Simulation summary

Ni₃Si [I4/mmm] / HISS / density of states within about 0.4 eV of the Fermi energy 0.479 states/eV per atom
Zr₂Rh₂Ag [P4/mbm], (100) surface, 11.2 Å slab / DFT-r2SCAN / E_surf 1.94 J/m^2
ZrCo₅ [F-43m], neutral Co monovacancy (16-fold site), 24-atom supercell / DFT (LDA) / density of states within about 0.4 eV of the Fermi energy 1.509 states/eV per atom / spin polarisation of the electronic states near the Fermi level -59.52 % / total spin moment per cell 22.6 μ_B / maximum atom-resolved spin moment 1.641 μ_B
In3NAsSb [Cm], neutral In vacancy (site 1 of 3), 36-atom cell / DFT-r2SCAN / density of states within about 0.4 eV of the Fermi energy 0.141 states/eV per atom